Computed values

Formula	Symmetry	Case	Method	Remark	Result
clean (100)-oriented TiN surface	-	Cl atom (bonded to Ti of the surface) of the adsorbed product of the step ZrCl4 → ZrCl3* + Cl*, adsorption density 0.86 nm⁻²	r²SCAN ΔSCF on r²SCAN+rVV10 geometries	its lab check passed, but had no case like this; the product may have lower forms	Cl 2p3/2 core-level binding energy (CLBE, Fermi-level reference, aligned to one measured peak) 198.07 eV
wet-etch step in which aqueous H2O2 breaks the Hf-O bond of the HfO2 cluster model HfF3-OHf(OH)3 while keeping its own O-O bond	-	extra explicit waters: 3, etchant: 1 M, path: new group binds to the metal first	ωB97M-V/SMD//B3LYP-D4	this method missed its lab check; includes the metal's uptake of water; the metal may hold too few waters; forms with a further bridge, which can be much lower, were left out	ΔG_TS4 relative to the sum of the isolated reactants (Hf-O scission, T = 25 °C) -81.5 kJ mol⁻¹; relative Gibbs energy of the post-reaction complex (25 °C, separated reactants as zero) -106.1 kJ mol⁻¹
OH-terminated α-cristobalite SiO2(101) with 4.9 single Si-OH groups per nm²	-	band of the symmetric C-H stretch of CH3 bonded to In (2 modes per cell) at the reacting site after the step Hf-O-H* + InMe3 → Hf-O-InMe2* + CH4 (earlier: HfCl4 binds at O-H and loses Cl as HCl, then H2O replaces the grafted group's Cl with OH, releasing HCl (three times)), 1.6 nm² per periodic cell	PBEsol	such values missed their lab check in r2SCAN+rVV10; noisy force constants; the product may have lower forms	intensity-weighted harmonic frequency ΣI_iω_i/ΣI_i 2970 cm^-1
o-HfO2	Pca21, No. 29	H at an interstitial site adjacent to a F-for-O substitution, charge -1, spin 1/2, on the O site with 3 Hf at a mean 2.10 Å, about C1 symmetry, nucleus: Hf with 1 H at 1.98 Å, 6 O at 2.07 to 2.58 Å and 1 F at 2.54 Å, with the most spin	HSE06	hardly checked against measurements for such a metal; this charge is never the stable one; the electron may be partly the host's own; the orbital term is left out, and may be large; the isotropic part lacks core polarization	A_iso(¹⁷⁷Hf) 39.9 MHz; dipolar ¹⁷⁷Hf hyperfine coupling constant T (A∥ = a_iso + 2T) 6.10 MHz